{"compound": "hydroxylated wurtzite ZnO(0001), with 5.6 bridging OH per nm²", "system": "surface Zn atom (bonded to 4 O; 1.3 Å below the adsorbate-free surface's top heavy atom; one of 2 alike) beside the adsorbed product of the step O-H* + Ti(OiPr)4 → O-Ti(OiPr)3* + iPrOH, coverage 0.92 per nm²", "method": "r²SCAN ΔSCF on r²SCAN+rVV10 geometries", "remark": "its lab check passed, but had no case like this; the slab has an unscreened polarization field; the slab's own field lowers the top's lines by roughly 0.2 eV against the substrate's; its calibration, in a metal, may not carry over; the product may have lower forms", "Zn 2p3/2 BE (vs. E_vac of the adsorbate-free surface, one-point calibration to experiment) [eV]": 1024.64}
{"compound": "amorphous InGaZnO4 with 6.9 OH per nm²", "system": "surface Zn atom (bonded to 4 O; 2.6 Å below the adsorbate-free surface's top heavy atom) beside intact adsorbed (3-dimethylaminopropyl)dimethylindium, coverage 0.86 per nm²", "method": "r²SCAN ΔSCF on r²SCAN+rVV10 geometries", "remark": "its lab check passed, but had no case like this; one small patch, and a learned potential made the glass; the surface is metastable, as it has a lower form; partly dissociated, with a bond stretched by over 18%; its calibration, in a metal, may not carry over; a bond of the surface opens", "Zn 2p3/2 BE (vs. E_vac of the adsorbate-free surface, one-point calibration to experiment) [eV]": 1025.78}
{"compound": "bare monoclinic ZrO2(-111)", "system": "Zn atom (bonded to 2 C, and to 2 O of the surface) of intact adsorbed ZnEt2, coverage 0.75 per nm²", "method": "r²SCAN ΔSCF on r²SCAN+rVV10 geometries", "remark": "its lab check passed, but had no case like this; its calibration, in a metal, may not carry over", "Zn 2p3/2 BE (vs. E_vac of the adsorbate-free surface, one-point calibration to experiment) [eV]": 1026.22}
{"compound": "hydroxylated (-111) surface of monoclinic HfO2 with 2.3 terminal and 2.3 bridging OH groups per nm²", "system": "Zn atom (bonded to 2 C, and to O and Hf of the surface) of intact adsorbed ZnMe2, 0.76 nm⁻² coverage", "method": "PBEsol ΔSCF on r²SCAN+rVV10 geometries", "remark": "its lab check passed, but had no case like this; its calibration, in a metal, may not carry over", "Zn 2p3/2 BE (vs. E_vac of the adsorbate-free surface, one-point calibration to experiment) [eV]": 1026.71}
{"compound": "Cl-terminated Si0.5Ge0.5(100)-(2×1) (one Cl per dimer atom)", "system": "Zn atom (in C2H5Zn; bonded to C, and to 2 Cl of the surface) of reacted ZnEt2 (split into C2H5ClZn (with Cl from the slab, on Cl) and C2H5 (on Ge)), 0.82 nm⁻² coverage", "method": "PBEsol ΔSCF on r²SCAN+rVV10 geometries", "remark": "its lab check passed, but had no case like this; one random arrangement of the alloy; its calibration, in a metal, may not carry over; other products may be lower", "Zn 2p3/2 BE (vs. E_vac of the adsorbate-free surface, one-point calibration to experiment) [eV]": 1027.81}
{"compound": "Ru(0001)-p(2×2)-O (θ = 1/4, hcp sites)", "system": "Zn atom (in C2H5Zn; bonded to C, and to 3 Ru of the surface) of reacted ZnEt2 (split into C2H5Zn (on Ru) and C2H5 (on Ru)), 0.57 nm⁻² coverage", "method": "r²SCAN ΔSCF on r²SCAN+rVV10 geometries", "remark": "its lab check passed, but had no case like this; its calibration, in a metal, may not carry over; other products may be lower", "Zn 2p3/2 core-level binding energy (CLBE, Fermi-level reference, aligned to one measured peak) [eV]": 1021.15}